Calculated properties

| compound | system | theory | remark | result |
|---|---|---|---|---|
| amorphous In-Ga-Zn-O (In:Ga:Zn = 1:3:6) | O atom (bonded to 1 In, 1 Ga and 2 Zn; 2.61 Å from the defect) at an O vacancy holding one H (charge +1; as H on metal; the missing O was bonded to 1 In, 2 Ga and 1 Zn; nearest metals Ga at 1.8 Å, Zn at 1.9 Å, In at 2.6 Å, Ga at 2.9 Å and Ga at 3.3 Å) | HSE06 on r²SCAN geometries | such values missed their lab check; a learned potential made the glass; includes a lasting rearrangement of the glass | nuclear quadrupole coupling constant C_Q of ¹⁷O 5.32 MHz |
| gas-phase dissociative electron attachment e⁻ + CF3C≡CH → CF2CCH + F⁻ | parent molecule: 3,3,3-trifluoropropyne | ωB97M-V//ωB97X-D3(BJ) | not checked against measurements | thermodynamic threshold (T = 0 K) 1.63 eV |
| the gas-phase dissociation La(SiH3)3⁻ → La(SiH3)2⁻ (rearranged) + SiH3 | - | ωB97M-V//ωB97X-D3(BJ) | not checked against measurements | dissociation energy at 0 K 2.25 eV |
| unsupported 6-cation-layer (001) slab cleaved from ferroelectric o-HfO2 (Pca21) | polar axis c, 1×2 cell, with 2 × (OH⁻ added on the positive face and H⁺ added on the negative face), doped with 1 Ta for Hf and 1 N for O per 52 Å² cell, dopants in the outermost cation layer at the polarization's negative face | r²SCAN+rVV10 | not checked against measurements; includes a lasting rearrangement of the host | solution energy (taking up monoclinic TaON and giving off monoclinic HfO2) -0.601 eV per Ta |
| removal of one hydrogen atom from an isolated GaH2(OH) molecule to leave GaH(OH) | - | CCSD(T)//ωB97X-D3(BJ) | not checked against measurements | BDE at 0 K 3.39 eV |
| m-ZrO2(-111) hydroxylated with 4.5 bridging OH nm⁻² | reaction O-H* + Ru(EtCp)(NC4H4) → O-Ru(NC4H4)* + EtCpH (Ru(EtCp)(NC4H4) = (ethylcyclopentadienyl)(pyrrolyl)ruthenium), simulation cell cross-section 1.33 nm² | HSE06-D3(BJ)//r²SCAN+rVV10 | not checked against measurements | reaction energy from the separated reactants to the adsorbed products 0.11 eV; reaction energy from the separated reactants to the separated products 1.71 eV; net reaction energy with reactants and products at infinite separation and the surface annealed 1.03 eV; desorption energy E_des of the gas-phase product 1.60 eV |
| Mo(110) (clean surface) | (diethylamino)trimethylsilane adsorbed, simulation cell cross-section 1.12 nm² | r²SCAN+rVV10 | - | shortest distance from the molecule's N to the surface's Mo 2.62 Å; maximum fractional increase in the molecule's Si-N bond length upon adsorption 5 %; Bader net charge of the adsorbate -0.13 e |
| bare C54-TiSi2(001) | surface Ti atom (bonded to 7 Si, and to N of the adsorbate; level with the adsorbate-free surface's top heavy atom) beside intact adsorbed NH2, coverage 0.64 per nm² | r²SCAN on r²SCAN+rVV10 geometries | the thin slab distorts; the surface is metastable, as it has a lower form | net Bader charge of the titanium atom in the ground state 1.30 e; Bader atomic charge q(Ti) in the core-hole final state, hole charge counted 0.90 e |
| C2H4 adsorbed on Ir(111) with a precoverage of 3.9 CH3C nm⁻² | cell cross-section 1.03 nm^2 | rev-vdW-DF2 | - | shortest C–Ir bond length between adsorbate and surface 2.14 Å; C-H bond length of the adsorbed species 1.10 Å; adsorbate C–C bond length 1.50 Å |
| the gas-phase dissociation GaMe(tBu)⁺ → GaMe + tBu⁺ | - | ωB97M-V//ωB97X-D3(BJ) | not checked against measurements | dissociation energy at 0 K 1.79 eV |
| H absorbed interstitially just beneath the CoSi(100) surface with Co/Si termination | H coverage of 1.3 atoms/nm², most favorable site at most 2.15 Å beneath the surface | BEEF-vdW on rescaled rev-vdW-DF2 geometries | the same calculation in rev-vdW-DF2 missed its lab check on pure metals | E − E(H on surface) 0.91 eV |
| reaction Rh(acac)3* → Rh(acac)2* + acac* on Rh(111) precovered with 3.8 NH per nm² | 1.57 nm² cell, acac: acetylacetonate | optB88-vdW//rev-vdW-DF2 | the same calculation in rev-vdW-DF2 missed its lab check on clean surfaces' barriers; only an estimate, as no saddle converged | activation barrier relative to the adsorbed reactant 1.24 eV |
| amorphous InGaZnO4 (cooled at 270 K/ps) | O atom (bonded to 1 In, 1 Ga and 1 Zn; to 2 In, 1 Ga and 1 Zn without the defect; 3.02 Å from the defect) at an O vacancy holding one H (charge +1; as H on metal; the missing O was bonded to 1 In and 3 Zn; nearest metals Zn at 1.9 Å, Zn at 2.3 Å, In at 2.6 Å, Zn at 2.9 Å and Ga at 3.2 Å) | LAK on r²SCAN geometries | such values missed their lab check; a learned potential made the glass; includes a lasting rearrangement of the glass | nuclear quadrupole coupling constant C_Q of ¹⁷O 2.71 MHz |
| amorphous In-Ga-Zn-O (In:Ga:Zn = 1:1:4) | O atom (bonded to 1 In and 3 Zn at 1.96 to 2.22 Å), pristine structure from quench run 1 | HSE06 on r²SCAN geometries | such values missed their lab check; a learned potential made the glass | nuclear quadrupole coupling constant C_Q of ¹⁷O -3.60 MHz |
| gas-phase reaction W(iBu)Cl5 → WCl5 + iBu | - | ωB97M(2)//PBE0-D3(BJ) | spin-orbit coupling is treated only roughly | bond strength as the dissociation enthalpy at T = 298 K 114.6 kJ/mol |
| diamond-cubic germanium | interstitial Ge (Ge_i), lowest-energy configuration for each charge state | HSE06 hybrid DFT | - | lowest eigenvalue of the elastic dipole tensor in charge state 0 (positive for lattice expansion) 7.6 eV; middle principal value of the elastic dipole tensor P_ij at q = 0 (positive = expands the crystal) 9.0 eV; largest eigenvalue of the defect force-dipole tensor at charge 0 (positive when the defect expands the lattice) 15.2 eV |